Simulation summary

| Crystal | Symmetry | Case | Method | Remark | Substitution energy E_sub [eV] |
|---|---|---|---|---|---|
| L12 FeNi3 | Pm-3m | Bi_Ni, 1/24 substitution | OFR2 | doubtful: it includes the strain energy of another functional's geometry | 2.41 |